Within harmonic transition-state theory on RPBE//rev-vdW-DF2, the reaction Rh(cod)(Cp)* + H* → Rh(cod)* + CpH* on Rh(100) (cod: 1,5-cyclooctadiene) (remark: the path may rise further; only an estimate, as no saddle converged) is found to have a log10 of the site-normalized forward rate constant in s⁻¹ at unit coverages, 200 °C of 9.8, a log10 of the site-normalized forward rate constant in s⁻¹ at unit coverages, 300 °C of 10.2, a log10 of the site-normalized forward rate constant in s⁻¹ at unit coverages, 400 °C of 10.4 and a log₁₀(k_−1/s⁻¹), reverse step, per site with θ = 1 for each reacting adsorbate, T = 300 °C of 0.8.